Computed values

Calculations on MgCd4SeTe4 (Imm2, No. 44) (lattice fixed to that of MgZn4SeTe4) with B3PW91 yield a calculated lowest direct band-gap energy E_dir of 2.490 eV.
With PBEsol, we obtain for In3GaN2As2 (Cm, No. 8) (+1% equibiaxial strain in (010)) a frequency of the lowest Γ-point optical mode (negative values denote imaginary frequencies) of 44.82 cm-1.